When the reaction SiH3Br* → SiH3* + Br* on Si-terminated ZrSi2(021) (axes c < a < b) is calculated with harmonic transition-state theory on r2SCAN+rVV10//rev-vdW-DF2 (remark: the same calculation in rev-vdW-DF2 missed its lab check on barriers), the log10(k_1/s⁻¹), forward step, T = 200 °C is 10.5, the log10(k_1/s⁻¹), forward step, T = 300 °C is 10.8, the log10(k_1/s⁻¹), forward step, T = 400 °C is 11.0, the 300 °C reverse rate constant per site at unit coverages, log10(k/s⁻¹) is -5.0 and the log10 of the reactive sticking probability at 300 °C is -1.0.
We ran harmonic transition-state theory on RPBE//rev-vdW-DF2 on the decomposition of HCN* into CH* and N* over the Mo/Si-terminated (110) facet of MoSi2 in its tetragonal phase and found that its log10(k_1/s⁻¹), forward step, T = 200 °C is -0.7, its log10(k_1/s⁻¹), forward step, T = 300 °C is 1.8, its log10(k_1/s⁻¹), forward step, T = 400 °C is 3.6, its 300 °C reverse rate constant per site at unit coverages, log10(k/s⁻¹) is -8.2 and its log10 of the reactive sticking probability at 300 °C is -3.2.
When the reaction Ru(Me-amd)2(CO)2* → Ru(Me-amd)2(CO)* + CO* on Al-terminated RuAl(100) precovered with 1.9 CH3CH(CH2)CH3 per nm² (1.61 nm² cell, Me-amd: N,N'-dimethylacetamidinate) is calculated with harmonic transition-state theory on r2SCAN+rVV10//rev-vdW-DF2 (remark: the same calculation in rev-vdW-DF2 missed its lab check on clean surfaces' barriers; the saddle has no imaginary mode on a rigid slab; DFT didn't follow the whole path; may be too fast, as any rise to the separated fragments isn't counted), the log10(k_1/s⁻¹), forward step, T = 200 °C is 7.2, the log10(k_1/s⁻¹), forward step, T = 300 °C is 8.0, the log10(k_1/s⁻¹), forward step, T = 400 °C is 8.5 and the decadic logarithm of the reactive sticking coefficient at 300 °C in the absence of blocking by the layer is 0.0.
We ran harmonic transition-state theory on RPBE//rev-vdW-DF2 on SiH(CH3)3* dissociation into SiH(CH3)2* and CH3* on Mo(110) with 2.9 preadsorbed (CH3)3CN per nm² (simulation cell of 1.75 nm² in the surface plane) (remark: only an estimate, as no saddle converged; may be too fast, as any rise to the separated fragments isn't counted; the reactant is unbound in this method, so this means little) and found that its log10(k_1/s⁻¹), forward step, T = 200 °C is -13.7, its log10(k_1/s⁻¹), forward step, T = 300 °C is -9.5 and its log10(k_1/s⁻¹), forward step, T = 400 °C is -6.6.
When the reaction Ru(C2H5)Cp(CO)2* + H* → Ru(C2H5)(CO)2* + CpH* on Ru(10-11) is calculated with harmonic transition-state theory on RPBE//rev-vdW-DF2 (remark: the saddle is only one stage's, and another may be higher; DFT didn't follow the whole path), the lg(k_f/s⁻¹) at 200 °C, site-normalised, unit coverages is 4.3, the lg(k_f/s⁻¹) at 300 °C, site-normalised, unit coverages is 5.9, the lg(k_f/s⁻¹) at 400 °C, site-normalised, unit coverages is 7.1 and the 300 °C reverse rate constant per site at unit coverages, log10(k/s⁻¹) is -1.4.
We ran harmonic transition-state theory on RPBE//rev-vdW-DF2 on Ir–ring bond cleavage in adsorbed Ir(cyclo[C(CH2CH2)CHCHCHCH]) on Ir(100), giving Ir* and cyclo[C(CH2CH2)CHCHCHCH]* (remark: an adsorbate's ring lies on the surface, and has nearly left its metal; the surface itself rearranges; the barrier may be far too high, as the path may not begin at the reactant's lowest pose; only an estimate, as no saddle converged) and found that its log10(k_1/s⁻¹), forward step, T = 200 °C is 4.1, its log10(k_1/s⁻¹), forward step, T = 300 °C is 5.6 and its log10(k_1/s⁻¹), forward step, T = 400 °C is 6.6.
When *Co(CH2CHCH2)(CO)3 + *O → *Co(CO)3 + *CH2CHCH2O on Co(0001) is calculated with harmonic transition-state theory on RPBE//rev-vdW-DF2 (remark: a ligand is bound by another atom than usual; only an estimate, as no saddle converged), the lg(k_f/s⁻¹) at 200 °C, site-normalised, unit coverages is -4.6, the lg(k_f/s⁻¹) at 300 °C, site-normalised, unit coverages is -1.5, the lg(k_f/s⁻¹) at 400 °C, site-normalised, unit coverages is 0.7 and the 300 °C reverse rate constant per site at unit coverages, log10(k/s⁻¹) is 1.0.
When the surface step Si(CH3)2* → SiCH3* + CH3* on aluminum/copper-terminated η2-CuAl(001), cell axes b < c < a is calculated with harmonic transition-state theory on rev-vdW-DF2 (remark: this method missed its lab check on barriers), the log10(k_1/s⁻¹), forward step, T = 200 °C is 4.5, the log10(k_1/s⁻¹), forward step, T = 300 °C is 5.9, the log10(k_1/s⁻¹), forward step, T = 400 °C is 6.9 and the 300 °C reverse rate constant per site at unit coverages, log10(k/s⁻¹) is 2.0.
We ran harmonic transition-state theory on rev-vdW-DF2 on CH3NCH2* → CH3NCH* + H* on the Sc/Si-terminated ScSi(010) surface (lattice constants c < a < b) (remark: this method missed its lab check on barriers) and found that its log10(k_1/s⁻¹), forward step, T = 200 °C is 6.8, its log10(k_1/s⁻¹), forward step, T = 300 °C is 8.0, its log10(k_1/s⁻¹), forward step, T = 400 °C is 8.8, its 300 °C reverse rate constant per site at unit coverages, log10(k/s⁻¹) is 7.3 and its log10 of the reactive sticking probability at 300 °C is 0.0.
We ran harmonic transition-state theory on optB88-vdW//rev-vdW-DF2 on the elementary step Si2H6* → 2 SiH3* on a TaSi2(10-12) slab with Si termination and 7.9 CH3O/nm² precoverage (simulation cell of 1.53 nm² in the surface plane) (remark: the same calculation in rev-vdW-DF2 missed its lab check on clean surfaces' barriers; the surface itself rearranges; the layer rearranges into a lower form than its reference; an adsorbed state may be short-lived; it may split as it lands; the layer has a lower arrangement that the search missed; counts from the reactant's rearranged layer; the top may be too high, as its layer is in a higher form than the reactant's; the search may have missed a lower arrangement of the layer; may include a further rebuilding of the surface) and found that its log10(k_1/s⁻¹), forward step, T = 200 °C is -13.2, its log10(k_1/s⁻¹), forward step, T = 300 °C is -9.2 and its log10(k_1/s⁻¹), forward step, T = 400 °C is -6.4.
When RhCl(CO)2(a) → Rh(CO)2(a) + Cl(a) on the Rh(211) surface with a preadsorbed boron density of 10.3 atoms/nm² (simulation cell of 1.07 nm² in the surface plane) is calculated with harmonic transition-state theory on optB88-vdW//rev-vdW-DF2 (remark: the same calculation in rev-vdW-DF2 missed its lab check on clean surfaces' barriers; it may split as it lands; may be too fast, as any rise to the separated fragments isn't counted), the log10(k_1/s⁻¹), forward step, T = 200 °C is 9.1, the log10(k_1/s⁻¹), forward step, T = 300 °C is 9.7 and the log10(k_1/s⁻¹), forward step, T = 400 °C is 10.1.
When Al(N(CH3)2)I_ads → AlI_ads + N(CH3)2_ads on Al-terminated D023-ZrAl3(110) is calculated with harmonic transition-state theory on rev-vdW-DF2 (remark: this method missed its lab check on barriers), the log10(k_1/s⁻¹), forward step, T = 200 °C is 3.8, the log10(k_1/s⁻¹), forward step, T = 300 °C is 5.5, the log10(k_1/s⁻¹), forward step, T = 400 °C is 6.7 and the 300 °C reverse rate constant per site at unit coverages, log10(k/s⁻¹) is 6.8.